(100)-oriented monoclinic PtPd4Bi surface (C2/m), 9.3 Å film by DFT-HSE06 → vacuum work function 4.85 eV
YNiSn (P-62m), (10-10) surface, 6.2 Å film by DFT (LDA) → vacuum work function 3.54 eV
Ti2Rh3, (001) surface slab, about 8 Å thick, with Ni for the outermost Rh by DFT-r2SCAN → vacuum work function 4.96 eV
(10-10)-oriented hexagonal Ti3AsSe3 surface (P6_3/m), 8.5 Å film by DFT-HSE06 → vacuum work function 4.51 eV
(11-20)-oriented hexagonal Ti2PdN surface (P6_3/mmc), 4.4 Å film by DFT-HSE06 → vacuum work function 3.61 eV
monoclinic NbNi2Te2Se (P2_1/m), 2D form, 2 layers by SCAN+rVV10 → vacuum work function 4.81 eV
(110)-oriented monoclinic Sr4RhAg2 surface (C2/m), 8.8 Å film by DFT-r2SCAN → vacuum work function 2.42 eV
(11-20)-oriented rhombohedral LaIrAs2 surface (R-3m), 10.2 Å film by DFT-HSE06 → vacuum work function 3.77 eV
(100)-oriented tetragonal MnCo4Ni4 surface (I4/mmm), 14.8 Å film by DFT-r2SCAN → vacuum work function 4.37 eV
(100)-oriented tetragonal CaMnSb2 surface (P4/nmm), 10.7 Å film by HISS (remark: not the ground state; doubtful) → vacuum work function 4.26 eV
CrZn4, (110) surface slab, about 13 Å thick ({210} on the underlying cubic axes), with Cd for the outermost Zn by DFT-r2SCAN → vacuum work function 3.52 eV
HfTi2VSe8, 2D form by N12 → vacuum work function 5.20 eV
(11-20)-oriented hexagonal VNiGa surface (P-6m2), 6.1 Å film by DFT-PBEsol → vacuum work function 4.80 eV
monoclinic Zr3TaSe8 (C2/m), 2D form, 1 layer by TM → vacuum work function 5.08 eV
(010)-oriented orthorhombic Ba3In2Ge2 surface (Immm), 10.1 Å film by BEEF-vdW → vacuum work function 2.84 eV
(001)-oriented orthorhombic Ca3FeN3 surface (Cmcm), 12.4 Å film by DFT-PBEsol → vacuum work function 2.94 eV
(100)-oriented tetragonal BaAg3In surface (I4mm), 10.0 Å film by DFT-HSE06 → vacuum work function 3.30 eV
(110)-oriented orthorhombic platinum monogermanide surface, 7.8 Å film by DFT-HSE06 → vacuum work function 4.79 eV
(110)-oriented tetragonal Ti4VGa5 surface (P4/mmm), 7.7 Å film by r²SCAN+D3(BJ)-ATM → vacuum work function 4.12 eV
(110)-oriented half-Heusler HfPtPb surface, 9.1 Å film by vdW-DF-C09 → vacuum work function 4.01 eV
Sr2Cu, (110) film, about 8 Å thick, with Au for the outermost Cu by EV93 → vacuum work function 2.26 eV
Y2PtTe (R-3m), (10-10) surface, 10.6 Å film by DFT-HSE06 → vacuum work function 3.38 eV
(10-11)-oriented rhombohedral RuIr4 surface (R-3m), 7.0 Å film by DFT-PBEsol → vacuum work function 5.30 eV
(100)-oriented tetragonal SrAg2Al2 surface (I4/mmm), 8.7 Å film by rev-vdW-DF2 → vacuum work function 3.74 eV
(10-10)-oriented trigonal La2PdAl6 surface (P-3m1), 5.2 Å film by TASK → vacuum work function 2.08 eV
(110)-oriented tetragonal CaRhN surface (P4/mmm), 7.5 Å film by BLYP → vacuum work function 3.02 eV
(001)-oriented tetragonal ScSnTe surface (P4/nmm), 8.8 Å film by DFT-r2SCAN → vacuum work function 5.36 eV
BaSr (I41/amd), (001) surface, 9.6 Å film by DFT-r2SCAN → vacuum work function 2.43 eV
(110)-oriented tetragonal Y5PdIn4 surface (P4/mmm), 7.4 Å film by DFT-HSE06 → vacuum work function 3.61 eV
Cu2MoBr6, Cl at the Br position in a sheet, 1 in 24 by DFT-PBEsol → vacuum work function 5.53 eV
(100)-oriented orthorhombic AuCu3In surface (Imma), 8.2 Å film by r²SCAN+SOC → vacuum work function 4.54 eV
Co4Ni3 (Immm), (110) surface, 4.0 Å film by DFT-r2SCAN → vacuum work function 4.98 eV